Computed values

[transition-state theory on r²SCAN+rVV10] clean Si(001)-2×1, strained by +3.0% in its plane, reaction Al (adatom) + Si (top layer) → Al (top layer) + Si (adatom) (an adatom's exchange into the top layer), 2.51 nm² cell (remark: not checked against measurements; a bare dimer is flat rather than buckled in some state; its electronic state is in doubt; on this stretched face a flat dimer may be lower): log10 of the rate constant in s⁻¹ at 400 °C = 5.0, log10 of the rate constant in s⁻¹ at 600 °C = 6.8, log10 of the rate constant in s⁻¹ at 800 °C = 8.0, log10 of the rate constant in s⁻¹ at 1000 °C = 8.8
[r²SCAN-D4//ωB97X-D3(BJ)] gaseous PdCl2, name: palladium dichloride (remark: not checked against measurements): ionization energy without geometry relaxation = 10.05 eV, AIE = 10.03 eV, electron affinity (adiabatic) = 3.69 eV, vertical detachment energy of the anion = 3.90 eV
[r²SCAN-D4//PBE0-D3(BJ)] gas-phase reaction AlMe2Cl(NCMe) → AlMe2Cl + MeCN, NCMe: acetonitrile (remark: this method missed its lab check): enthalpy of bond dissociation at 298 K = 86.9 kJ mol⁻¹
[r²SCAN with HSE06 band edges] sapphire (Al2O3), ruthenium on the aluminum site (RuAl), at the chemical-potential limit giving the lowest formation energy, Δμ(Ru) = 0 eV, Δμ(Al) = -5.57 eV (elemental references) (remark: not converged with the cell's size; an unsure finite-size correction; not checked against measurements): defect formation energy ΔHD,q (q = +3, EF = EV) = -3.26 eV
[PBEsol ΔSCF on HSE06 geometries] Hf0.5Zr0.5O2/SiO2 on Si(001), O atom (bonded to 1 Si at 1.57 Å and 1 Zr at 2.01 Å with an angle of 125°; 0.2 Å into the amorphous Hf0.5Zr0.5O2 from the SiO2/Hf0.5Zr0.5O2 interface nearest the channel's upper face) in a stack (remark: atoms' shifts narrowly missed their lab check; one small model of the interface; a final state kept from drawing electrons into an empty level; includes this model's interface dipole): O 1s core-level shift relative to the mean binding energy inside the amorphous SiO2 on the channel's top face = -1.60 eV, initial-state (IS) core-level shift ΔEIS of O 1s, with the mean binding energy inside the amorphous SiO2 on the channel's top face taken as zero = -1.03 eV, screening contribution to the O 1s binding-energy shift, referenced to the average inside the amorphous SiO2 on top of the channel = -0.57 eV
[r²SCAN+rVV10] ferroelectric o-phase (Pca21) HfO2 (001) layer between two grounded Nb-terminated NbN (111) contacts, 8 cation planes thick, rock-salt NbN strained to fit the film, abrupt single-domain model, polarization counted from cubic fluorite, at the interface that the polarization points away from (remark: not checked against measurements): O(film)–Nb(electrode) contacts per unit interface area = 22.9 per nm², d_min(O_film–Nb_electrode) = 2.11 Å, mean separation of film O and electrode Nb atoms in contact across the interface = 2.19 Å, Hf(film)–Nb(electrode) contacts per unit interface area = 24.2 per nm², d_min(Hf_film–Nb_electrode) = 2.99 Å, mean separation of film Hf and electrode Nb atoms in contact across the interface = 3.45 Å
[r²SCAN+rVV10] borophosphosilicate glass with three B and two P to 14 Si (modelled as Si28B6P4O75), reaction B-O + H2O → B-OH + H-O of one molecule with one B-O bond, at one 1.37 Å bond picked for a low transition state, with the attacked B bonded to 3 O, and the leaving O to 1 B and 1 Si at an angle of 123° to the bond, in the product (remark: the glass is a bond-switching model; other bonds change too): QTAIM charge of the attacked B center = 2.45 e, Bader charge on the leaving O atom = -1.51 e, Bader effective charge of the O atom originating from the molecule = -1.47 e, QTAIM charge of the transferred H atom = 0.69 e
[PBEsol at r²SCAN's lattice] β-Si3N4 (No. 176), silicon interstitial (Si(i)), defect charge +2, C1 point symmetry: average distance between the defect Si atom and 2 neighboring N atoms = 2.168 Å